Calculations on the recoil ejection of WH from the surface of initially bare W(110), then modified (added H: 14.2 per nm²) (kick along the outward normal to the group WH as a whole with ligands that it shared with its neighbours, which has 10 W-W, 2 W-H and 2 H-W bonds to the surface and whose W lies 1.10 Å below the highest atom, 0.85 nm² cell at 0 K, one trajectory after a recoil of 11.74 eV, the departing fragment being the kicked atoms with any ligands that hung on them, less any that have broken away) with r2SCAN molecular dynamics yield a force pulling the departing fragment back (at 16.19 fs) of 3.98 eV/Å, a force pulling the departing fragment back (at 31.59 fs) of 3.78 eV/Å, a force pulling the departing fragment back (at 48.69 fs) of 3.20 eV/Å, a force pulling the departing fragment back (at 70.22 fs) of 4.12 eV/Å, a force pulling the departing fragment back (at 94.42 fs) of 2.46 eV/Å and a force pulling the departing fragment back (at 125.22 fs) of 1.76 eV/Å.
Calculations on an O atom (bonded to 3 In and 1 Zn; 3.17 Å from the defect) at an O vacancy holding two H (charge +2; as one H on metal and a hydroxyl; the missing O was bonded to 3 In and 1 Zn; nearest metals Zn at 1.8 Å, In at 2.2 Å, In at 2.3 Å, In at 2.8 Å and In at 3.0 Å) in amorphous InZnO_x (In/Zn = 1/1) with r2SCAN meta-GGA (remark: such values missed their lab check; a learned potential made the glass; the sign means little, as η is near 1) yield a quadrupole coupling C_Q of ¹⁷O of 1.95 MHz and a field-gradient asymmetry η of 0.95.
Calculations on the reaction Ru(CH3)Cp(CO)2* → Ru(CH3)Cp(CO)* + CO* on Ru(0001) precovered with 6.3 CH3 per nm² (1.59 nm² surface supercell) with harmonic transition-state theory on optB88-vdW//rev-vdW-DF2 (remark: the same calculation in rev-vdW-DF2 missed its lab check on clean surfaces' barriers; the layer rearranges into a higher form than its reference, and a lower one may exist; the search may have missed a lower arrangement of the layer; may be too fast, as any rise to the separated fragments isn't counted) yield a log10 of the forward rate constant in s⁻¹ (200 °C) of 10.1, a log10 of the forward rate constant in s⁻¹ (300 °C) of 10.5 and a log10 of the forward rate constant in s⁻¹ (400 °C) of 10.8.
With DD-PBE0, we obtain for the fluorine-on-oxygen substitutional defect in In₂O₃ (amorphous) (remark: a learned potential made the glass; not checked against measurements; the sites that gave a value needn't be typical; some of the neutral vacancies are shallow in r2SCAN, and may ionise in a larger cell) a standard deviation over sites of the Fermi level, counted upwards from the conduction band minimum, at which the ion takes two electrons and parts into a neutral O vacancy and a distant ion (charge +1) of 0.23 eV.
With DFT (PBEsol), we obtain for the band of the Si-Cl stretch of Cl bonded to Si (2 modes per cell) at the reacting site after the step SiH2Cl2(g) → SiH2Cl* + Cl* (at two neighbouring top atoms (bare Si and bare Si)) on Si(111) with adsorbed H covering the rest of the surface (1.2 nm² supercell) (remark: not checked against measurements; the product may have lower forms; rough, from few k-points) an infrared intensity (per cell, summed over both in-plane directions) of 49 km/mol.
Calculations on Sc/Mo co-substituted Pca2₁ Hf₀.₅Zr₀.₅O₂ (Sc on 12.5% of cation sites, Mo on 6.25% of cation sites) (stress-free, one Hf₁₃Zr₁₃Sc₄Mo₂O₆₄ SQS, homogeneous ferroelectric reversal, oxygen shifting across the cation planes via the Pbcm phase) with r2SCAN meta-GGA (remark: the same calculation in r2SCAN+rVV10 missed its lab check; real films switch at far lower fields) yield an intrinsic coercive field from the path's steepest slope (forward) of 17.5 MV/cm and an intrinsic coercive field from the path's steepest slope (backward) of 17.2 MV/cm.
Calculations on the (1 1 1) surface of HfN (hafnium(III) nitride) (space group Fm-3m, #225) (Hf atom 0.78 Å below the topmost atom on the N-terminated face of a relaxed 15.7 Å thick (1×1) slab, opposite face Hf-terminated, cleaved between planes 1.31 Å apart) with r2SCAN meta-GGA (remark: r2SCAN probably overstates the clean faces' magnetism) yield an outward displacement from the bulk site of 0.25 Å, a lateral displacement from the bulk site of 0.00 Å, a Bader charge of 2.25 e, a shortest Hf-N distance of 2.002 Å and an atomic magnetic moment of 0.00 μB.
Calculations on Be on Ga's site next to S on As's site in zinc-blende GaAs (space group F-43m) (in its lowest form at each charge) with DD-r2SCAN yield an isotropic principal value of the elastic dipole (positive if it expands the crystal) (charge 0) of -7.4 eV.
Calculations on an O vacancy with added F near the interface of amorphous Al2O3 on amorphous SiO2 (2.1 Å into the amorphous Al2O3 from interface 1) with HSE06 hybrid DFT (remark: one site in one model; includes a wider rearrangement of the stack; not checked against measurements) yield a binding energy (positive if bound) relative to interstitial F 5.1 Å into the amorphous Al2O3 (Fermi level at the CBM of amorphous Al2O3) of -0.13 eV.
With RPBE//r2SCAN+rVV10, we obtain for the etch step (*NH)2(*O)Si(OH) + HF(g) + H2O(g) → (*NH)2(*O)SiF + H2O(g) + H2O(g) (HF replacing OH, with H2O as the proton's relay) on amorphous Si2N2O with 1.7 NH2, 3.4 OH and 3.4 NH per nm² (at the Si that starts bonded to O at 1.62, O at 1.66, N at 1.70 and N at 1.73 Å, whose 1.62 Å bond breaks, 1.18 nm² cell) (remark: not checked against measurements; its edge-sharing tetrahedra may be unusually reactive; one patch of a glass that a learned potential made; one site of one small amorphous model; the surface is metastable, as it has a lower form) a reaction energy (from the separated reactants to the separated products) of -0.38 eV, a reaction energy (from the separated reactants to the adsorbed products, before desorption) of -0.37 eV and a desorption energy of both gaseous products of 0.00 eV.
Calculations on O_i defect in amorphous Ga-Zn oxide, cation ratio Ga:Zn = 1:5 (site where the defect resides as a peroxide in charge state 0, first O coordinated by Zn (2.02, 2.03, 2.10 Å), second O by Zn (1.96, 2.16 Å), Fermi level at the conduction band minimum, relative to ½O₂) with HSE06 hybrid DFT (remark: a learned potential made the glass; not checked against measurements, and a related check on crystals missed; one site in one model; a lower form exists; includes a lasting rearrangement of the glass) yield a formation energy (charge -2) of -1.30 eV.
Calculations on vacancy-mediated migration of Cd in TiC (titanium(IV) carbide) (space group Fm-3m, #225) (substitutional on the Ti site, paired with a Ti vacancy, chemical potentials limited by the elemental phases or spontaneous vacancy formation, competing compounds neglected) with optB86b-vdW on r2SCAN geometries (remark: the same calculation in r2SCAN missed its lab check; a lower path may be missing; diffusion in real samples may be far faster) yield an activation energy of diffusion with equilibrium vacancies (Ti-rich) of 7.18 eV and an activation energy of diffusion with equilibrium vacancies (C-rich) of 6.31 eV.
Calculations on GaP (F-43m) with Tl replacing 3.12% of the Ga atoms (7.7×10²⁰ cm⁻³) (neutral dopants in a periodic supercell, undoped r2SCAN lattice parameters, without SOC) with r2SCAN meta-GGA (remark: the same calculation in HSE06 missed its lab check) yield a calculated change in the band gap on doping (between the host-like band edges) of -0.035 eV.
With rev-vdW-DF2, we obtain for the band of the O-H stretch of hydrogen-bonded OH bonded to Si (the lower in wavenumber of 2 such; one mode per cell) at the reacting site before the step O-H* + Si(nPr)(OMe)3 → O-Si(OMe)3* + C3H8 on amorphous SiO₂ surface carrying 4.1 × 10¹⁴ OH/cm² (1.5 nm² supercell) (remark: one small patch, and a learned potential made the glass) a mean length of the stretching bonds of 0.992 Å.
Calculations on Cl on S's site beside Cl on S's site across the layer in free-standing monolayer 2H-WS2 with dielectric-dependent range-separated hybrid r2SCAN yield a highest stable charge of 2 e and a lowest stable charge of -1 e.
Calculations on an N atom (bonded to 2 C and Hf; one of 2 alike) of intact adsorbed Hf(NMe2)4 on bare (010) surface of NiSi (space group Pnma, b < a and b < c) (0.44 nm⁻² coverage) with r2SCAN on r2SCAN+rVV10 geometries (remark: the thin slab distorts; the surface is metastable, as it has a lower form; partly dissociated, with a bond stretched by over 18%) yield a Bader charge of N (ground state) of -1.28 e, a Bader charge of N (with the core hole, counting its charge) of -1.19 e, an adsorbate's gain of Bader electrons with the core hole (which overstates the charge transfer) of 0.50 and a range of the initial-state N 1s shifts over the like atoms (highest less lowest) of 0.07 eV.
Calculations on an interstitial H atom adjacent to an O interstitial in cubic yttrium sesquioxide (space group Ia-3, #206) (charge +1, C1 symmetry, local vibrational mode: the 4th highest of 4, a bend or wag of H across its bond to O) with r2SCAN meta-GGA (remark: the structure may be metastable in r2SCAN) yield an isotope shift of the harmonic wavenumber (¹⁸O in place of ¹⁶O at an O 0.99 Å from the defect's H) of -1.4 cm-1.
With HSE06 hybrid DFT, we obtain for a Zr atom (bonded to 6 O at 2.10 to 2.22 Å; 2.2 Å from the defect's centre; 2.6 Å into the amorphous ZrO2 from the interface) at an O vacancy (charge 0; 1.9 Å into the amorphous ZrO2 from the interface) in a stack of a-ZrO₂ on a-Al₂O₃ (remark: one small model of the interface) an intrinsic-atomic-orbital (IAO) charge of Zr (ground state) of 1.37 e.
Calculations on Fe on Y's site in rhombohedral YOF (space group R-3m) with r2SCAN with HSE06 band edges (remark: less sure for a partly filled d or f shell; the host's gap may be too narrow; this method missed its lab check) yield a transition level above valence band (0/-1) of 3.95 eV, a transition level below conduction band (0/-1) of 2.69 eV, a transition level above valence band (-1/-2) of 5.62 eV and a transition level below conduction band (-1/-2) of 1.01 eV.
Calculations on Cl on O's site in amorphous In-Ga oxide (In:Ga = 2:1) with HSE06 hybrid DFT (remark: a learned potential made the glass; not checked against measurements; only 4 of 8 sites gave a value; the sites that gave a value needn't be typical) yield a standard deviation over sites of the reaction energy of filling the O vacancy (from ½Cl2, charge +2 when empty and +1 when filled, Fermi level at the conduction band minimum) of 0.36 eV.
Calculations on a bilayer of GaSe-type GaInSe2 (Se-Ga-In-Se from the bottom) on SnSe2 with its upper layer shifted 5/6 of the cell's long diagonal from AbC CbbC stacking (A/B/C positions listed from the lowest plane, anions capitalized, commensurate cell from straining to a common lattice, AbC AccA is at 1/3) with r2SCAN+rVV10 (remark: not checked against measurements) yield an energy relative to AbC AccA stacking of 51.43 meV per unit cell, an interlayer spacing between the facing atomic planes of 3.615 Å and an electrostatic potential step (vacuum above minus below) of -234.6 mV.
Calculations on interstitial O atom in the vicinity of the a-HfO₂/a-SiO₂ interface (1.3 Å deep in a-HfO₂ from interface 1, 3 Hf bonded in charge state +1, 1 Hf + 1 Si bonded in charge state -2) with HSE06 hybrid DFT (remark: one site in one model; its depth differs with its charge) yield a net spin moment (charge state -1) of 1 μB, a length of the O atom's shortest bond, to Si (charge state -1) of 1.591 Å, an intrinsic atomic orbital (IAO) charge of the O atom (charge state -1) of -0.84 e and a largest Hirshfeld spin of one atom, on O (charge state -1) of 0.57 μB.
With DD-PBE0 on HSE06 geometries, we obtain for P at the C position adjacent to P at the Si position in 4H-carborundum (4H polytype, charge +1, spin 1/2, on the hexagonal site of C and the quasi-cubic site of Si, about Cs symmetry, nucleus: C with 4 Si at 1.88 to 1.89 Å, 4.49 Å from the atom with the most spin, mean of 2 alike) (remark: this charge is never the stable one) an isotropic ¹³C hyperfine coupling a of 18.6 MHz, an axial ¹³C hyperfine coupling b (A∥ = a + 2b) of 0.71 MHz and a net spin on the atom (in its Voronoi cell) of 0.009 electrons.
With HISS, we obtain for Ge at the Si position adjacent to P at the Si position in β-trisilicon tetranitride (overall spin moment 1 μB when the defect charge is 0, 0 μB when it is -1, metastable arrangement when it is 0) (remark: one charge is never the lowest (negative U); it has rearranged away from the named sites; such values missed their lab check) a vertical photoionization energy (electron release from charge -1) of 5.27 eV and a vertical emission energy if radiative (hole capture at charge -1) of 1.35 eV.